DFT results

[optB88-vdW//rev-vdW-DF2] CH2CHCHC adsorbed on Si-terminated ZrSi2(021) (axes c < a < b) (remark: the same calculation in rev-vdW-DF2 missed its lab check): formation energy ΔE_f with respect to gaseous CH4 and H2 = 3.75 eV
[dielectric-dependent range-separated hybrid r²SCAN] free-standing InSe monolayer with Mg at the In site: highest thermodynamically stable charge state = 1 e, minimum stable charge state = -1 e
[RPBE ΔSCF on r²SCAN+rVV10 geometries] clean CoSi2(111) with the surface stacking sequence Si/Co/Si, Br atom (bonded to Si and Co of the surface) of adsorbed atomic Br, areal coverage of 0.91 per square nanometer (remark: not checked against measurements): Br 3d5/2 binding energy plus the adsorbate-free surface's work function minus the 3d5/2 binding energy of Br bonded to H in gaseous HBr = -3.25 eV
[rev-vdW-DF2] TaI5 + AlCl2 → TaI4 + AlCl2I reaction with all species adsorbed on Al-terminated Al3Ta(110) (remark: this method missed its lab check; a lower minimum lies just before the saddle; the top lies below the separated reactants or products): activation energy relative to the separately adsorbed reactants = -0.16 eV
[PBEsol on r²SCAN+rVV10 geometries] paired La_Hf and V_O at the 180° DW on (100) in o-Hf0.5Zr0.5O2 (Pca2_1), tetragonal distortion pattern retained, polar layers in registry, alternating cation planes along [001], q = +1, defect pair at fractional coordinates (0, 0, 0) and (0.25, -0.25, -0.25) of the nonpolar parent, 3-coordinate O site, 51 Å² of wall per pair (remark: not checked against measurements; the wall slides freely from some places; the fixed cell favours places midway through a step; the wall is held partway through a step, so it depends on the defects' spacing; uncorrected for its images' field, which can attract the wall): defect-to-DW binding energy (positive means attraction) = 0.303 eV
[r²SCAN+rVV10] unsupported 6-cation-layer (010) slab cleaved from ferroelectric o-HfO2 (Pca21), polar axis [001], H2O-covered surfaces (4 H2O/26 Å² each) (remark: not checked against measurements): surface relaxation of the metal-layer spacing d_1,2 compared with the bulk crystal (first layer outermost, mean of both surfaces) = -1.4 %, surface relaxation of the metal-layer spacing d_2,3 compared with the bulk crystal (first layer outermost, mean of both surfaces) = 0.0 %, surface relaxation of the metal-layer spacing d_3,4 compared with the bulk crystal (first layer outermost, mean of both surfaces) = -0.2 %
[ωB97M-V//r²SCAN+rVV10] β-Si3N4(0001) with 6.0 × 10^14 cm⁻² NH2 and 6.0 × 10^14 cm⁻² NH, etch step (*N)2(*NH)SiF + ClF3(g) → (*N)2SiF2 + *NH(ClF2) (ClF3 breaking the Si-N back bond (to *NH)), surface area of 1.50 nm² per cell (remark: not checked against measurements): reaction energy with the separated reactants as the zero of energy = 1.45 eV
[r2SCAN meta-GGA] Ru [P63/mmc], free-standing 1.71 nm thick (0001) film, 8 atomic layers, with 7.9 O atoms/nm² adsorbed in an ordered layer on the top face, 300 K, current along [1-100] (remark: not checked against measurements): G_ball/W (ΔE_F = -0.2 eV) = 29.6 G₀/nm, G_ball/W (ΔE_F = -0.1 eV) = 28.5 G₀/nm, G_ball/W (ΔE_F = +0.1 eV) = 30.0 G₀/nm, G_ball/W (ΔE_F = +0.2 eV) = 29.9 G₀/nm
[HSE06 ΔSCF on r²SCAN geometries] diamond-cubic germanium [#227], F_i–F_i, at the measured lattice, charge 0, atom: F with 2 Ge at 1.94 to 2.15 Å and 1 F at 2.31 Å, part of the defect (remark: such values missed their lab check, which had only other elements; one k-point can split like atoms by about 0.3 eV): F 1s BE shift referenced to the F_i defect with charge -1 = 2.31 eV
[PBE0-D3(BJ)/SMD//B3LYP-D4] In-N hydrolysis step in acidic wet etching of InN (modeled by the In(OH)F(H2O)-NHIn(OH)2(H2O) cluster) with aqueous H3O⁺, 3 additional explicit water molecules, 1 M etchant, hydrolysis (remark: this method missed its lab check; includes the metal's uptake of water; the metal may hold too few waters; forms with a further bridge, which can be much lower, were left out): complexation free energy at 25 °C (reactant complex minus separated reactants) = -58.2 kJ/mol, Gibbs energy of the transition state relative to the separated reactants (In-N breaks and 2 H transfers, 25 °C) = 10.4 kJ/mol, relative free energy of the product complex (PC) at 25 °C, with the sum of the isolated reactants set to zero = -56.8 kJ/mol
[r²SCAN+rVV10] AlH3(NEtMe2) adsorbed on bare Cu(111), coverage 1.14 per nm², reacted: split into AlC4H13N (on Cu) and H (on Cu), 1 Al-H bond opened (remark: this method missed its lab check; other products may be lower): reactive adsorption energy relative to the gas-phase molecule (negative = exothermic) = -2.15 eV
[HSE06 on r²SCAN geometries] amorphous In-Zn oxide (In:Zn = 1:5), O atom (of a hydroxyl; neighbours Zn at 2.00 Å (which has 5 O), Zn at 2.00 Å (4 O), Zn at 2.02 Å (4 O); H at 1.022 Å; 1.02 Å from the defect) at interstitial H (charge +1; as a hydroxyl; nearest metals Zn at 2.4 Å, Zn at 2.4 Å, Zn at 2.4 Å, Zn at 2.5 Å and Zn at 2.5 Å) (remark: such values missed their lab check; a learned potential made the glass): NQCC C_Q for ¹⁷O = -3.23 MHz, EFG tensor asymmetry = 0.57
[scalar-relativistic r²SCAN] pair of neutral H and Ta atoms in vacuum, putative electronic ground state: HOMO energy at 0.07 Å = -4.19 eV, HOMO energy at 0.1 Å = -4.18 eV, HOMO energy at 0.125 Å = -4.16 eV, HOMO energy at 0.15 Å = -4.12 eV, HOMO energy at 0.2 Å = -4.05 eV, HOMO energy at 0.25 Å = -4.00 eV
[rev-vdW-DF2] surface step AlCl* + H* → Al* + HCl* on an IrAl(110) surface terminated by both Al and Ir (remark: this method missed its lab check; the top lies below the separated reactants or products): activation energy relative to the separately adsorbed reactants = 2.38 eV
[DFT-LDA] tetragonal polymorph of Hf0.5Zr0.5O2 (P42/nmc) with 9.38% of its cation sites taken by Ga and 9.38% by V, fully relaxed, single Hf13Zr13Ga3V3O64 SQS (remark: not checked against measurements; the tetragonal cell is distorted, and is tetragonal only on average): average ion-clamped dielectric constant ε_∞ = 5.53
[r²SCAN+rVV10//rev-vdW-DF2] dissociation step O2(a) → 2 O(a) over Ir(111) with an adlayer of 1.9 CH2CHCH2 per nm², in-plane cell area 1.03 nm² (remark: the same calculation in rev-vdW-DF2 missed its lab check on clean surfaces' barriers): E_a from the adsorbed reactant = 0.17 eV, transition-state energy relative to the separately adsorbed products = 2.52 eV, change in transition-state energy from the clean surface, with both energies relative to the gas = -0.22 eV